Crystal & Space group & Method & Remark & Heat of formation [eV per atom] \\
\hline
barium copper bismuth selenide BaCuBiSe$_{3}$ & P2$_{1}$/m & r²SCAN & - & -1.03 \\
Hf$_{3}$C$_{2}$N & I4/mmm & HSE & - & -1.36 \\
barium yttrium oxide Ba$_{3}$Y$_{4}$O$_{9}$ & R3 & r²SCAN & - & -3.48 \\
CdPb$_{3}$Se$_{2}$Te$_{2}$ & R$\bar{3}$m & HSE & - & -0.51 \\
LiCo2IO6 & R3 & WC & doubtful: it includes the strain energy of another functional's geometry & -0.89 \\
Pd-Cu-Zn compound PdCu$_{6}$Zn & P4/mmm & TPSS & doubtful: it includes the strain energy of another functional's geometry & -0.09 \\
Cs$_{3}$ClI$_{2}$ & P$\bar{3}$m1 & HSE & - & -1.85 \\
Ti3Ru5 & P-6m2 & GGA-PBEsol & - & -0.12 \\
Pd-Ni-In compound Pd$_{2}$Ni$_{3}$In$_{3}$ & P$\bar{6}$2m & SOGGA11 & - & -0.21 \\
magnesium mercury indium fluoride MgHgIn$_{2}$F$_{10}$ & P$\bar{1}$ & LDA & doubtful: it includes the strain energy of another functional's geometry & -2.54 \\
AlO & I4/mmm & PBEsol+D3 & - & -2.36 \\
SnGeTe2 & Cm & GGA-PBEsol & - & -0.19 \\
V$_{2}$BC & Amm2 & GGA-PBEsol & - & -0.63 \\
Sc6Ga2N & Fm-3m & BLYP & doubtful: it includes the strain energy of another functional's geometry & -0.80 \\
InGa4As2Sb3 & Imm2 & PBEsol+D3(BJ) & doubtful: it includes the strain energy of another functional's geometry & -0.10 \\
tulameenite (CuPt$_{2}$Fe) & - & GGA-PBEsol & - & -0.20 \\